Within PBEsol ΔSCF on r²SCAN geometries, an added Al atom (bonded to 3 O at 1.84 to 1.90 Å and 1 Mo at 2.75 Å; 1.0 Å outside the electrode's outer plane) at Al on Mo's site (1.0 Å outside the electrode's outer plane) in a stack of Mo(110)/amorphous Al2O3/Mo(110) with an excess of 6.2 O atoms nm⁻² (remark: atoms' shifts narrowly missed their lab check; one small model of the interface; the stack has a lower, rebuilt form; the oxide's binding energies are probably too high) is found to have an Al 2p BE (vs. E_F, calibrated to one measured line) of 74.00 eV.